First-principles data

| Crystal | Space group | Method | Line resistivity at 8 nm linewidth and 300 K (square cross-section, r2SCAN) [uOhm cm] |
|---|---|---|---|
| Ti2CAs | P63/mmc, no. 194 | r²SCAN | 38.6 |
| Zr2Zn intermetallic | I4/mmm, no. 139 | r²SCAN | 58.1 |
| NaCaIn4 intermetallic | P-6m2, no. 187 | r²SCAN | 36.1 |
| Zr3TaC3N | R3m | r²SCAN | 43.1 |
| Hf3InC2 MAX phase | - | r²SCAN | 25.6 |
| scandium tin nitride (Sc3SnN) | Pm-3m, no. 221 | r²SCAN | 54.1 |
| TaNb2B4 | Immm | r²SCAN | 19.0 |
| Ti2Pd3Pt3 intermetallic | P63/mmc, no. 194 | r²SCAN | 138.9 |
| LiCu2Se2 | P-4m2 | r²SCAN | 39.0 |
| lanthanum scandium silicide (LaScSi3) | Cmcm, no. 63 | r²SCAN | 37.9 |